Calculated properties

Within PBEsol, Fe2CoPd (Cmmm) is found to have a bulk modulus of 205 GPa.